- RuIrO4 in I41md, (110) surface, 8.9 Å film: MACE-MPA-0 (machine-learned potential) surface energy 1.62 J/m²
- ZrTi2Nb3Ni9 in #1: DFT-PBEsol volume 13.1 Å³ per atom
- Fe2AlGe in #225, Ge-site Si (Si_Ge), substitution level 1/8: r²SCAN+rVV10 (remark: doubtful) net spin moment of the cell 2.385 μB
- Hf4AuS8(001) in #216, 5.2 Å thick: DFT-PBEsol surface energy 0.56 J/m²
- V8Mo(100) in #139, 17.9 Å thick: DFT-PBEsol surface energy 2.82 J/m²
- MgRh2Ni(100) in #119, 7.5 Å thick: r²SCAN+rVV10 work function 4.47 eV
- SrAl2Ge2O8 in #147: hybrid DFT (HSE06) volume 14.7 Å³ per atom
- Zr3GeO in Cmcm, (100) surface, 7.0 Å film: DFT (r2SCAN) surface energy 1.92 J/m²
- Ti5Ni3Pd3Al in #44: DFT (r2SCAN) density 7.401 g/cm³, mean distance to the nearest neighbour 2.580 Å, lattice constant a 4.148 Å, lattice constant b 12.20 Å, lattice constant c 6.751 Å, mean distance from Ni to its 13 nearest neighbours 2.770 Å
- PoBiBr in P3m1, sheet, 1 layer: MS0 (remark: doubtful) electron affinity 3.91 eV
- Na6OTe2 in #164, neutral O interstitial (O_i), supercell of 27 atoms: DFT (r2SCAN) largest shift of a host atom 0.369 Å
- CsCl-type MnPd, Mn-site Fe (Fe_Mn), substitution level 1/16: DFT-PBEsol (remark: doubtful) net spin moment of the cell 0.910 μB
- Nb5Al(010) in #65, 20.4 Å thick: DFT-PBEsol density of states within about 0.2 eV of the Fermi level 1.002 states/eV per atom
- CdZn4Se2Te3 in Cm: HISS computed band gap 2.11 eV
- NiGaO3 in #148: DFT (r2SCAN) computed band gap 0.30 eV
- SnGeC2 in #115: N12-SX computed band gap 2.17 eV
- ScGa in Cmcm: DFT (LDA) (remark: doubtful: it includes the strain energy of another functional's geometry) formation energy -0.67 eV per atom
- Zr4AuN3 in #194, N-site F (F_N) (site 2 of 2), substitution level 1/18: DFT-PBEsol density of states within about 0.4 eV of the Fermi level 0.428 states/eV per atom
- CaBiO3 in R3, Te substituting for Bi (site 1 of 2), 1 in 6: DFT (r2SCAN) net spin moment of the cell 1 μB, largest spin moment on one atom 0.186 μB
- MgHgS2 in Pmc21: hybrid DFT (HSE06) volume 24.3 Å³ per atom
- Cu3Au-type PdCu3: SG4 density of states within about 0.4 eV of the Fermi level 0.404 states/eV per atom
- YCu4P2 in #136, neutral P-on-Cu antisite defect (P_Cu), 28-atom cell, μi = μi(pure element): PET-OMAD-S (machine-learned potential) formation energy 1.44 eV
- CaFe2Si2 in #139, neutral Si vacancy defect (Vac_Si), 25-atom cell, μi = μi(pure element): hybrid DFT (HSE06) (remark: doubtful: it includes the strain energy of another functional's geometry) formation energy 1.53 eV
- HfSSe in C2/c, sheet, 2 layers: HSE12s computed smallest direct gap 1.558 eV